Calculated properties

When Sc2Zr3N6 in C2/m is calculated with r²SCAN, the volume per atom is 13 A^3/atom.
We ran r2SCANh on Bi12In19IrO48 in P-1 and found that its volume per atom is 15 A^3/atom.